## clean GaN(101̄0) surface, Xe atom (bonded to 2 F) of intact adsorbed XeF2, 1.01 nm⁻² coverage
r²SCAN ΔSCF on r²SCAN+rVV10 geometries results
remark: not checked against measurements; at best metastable, as a reacted form is lower
initial-state part of the Xe 3d5/2 shift (relative to Xe bonded to 2 F in gaseous XeF2): 0.11 eV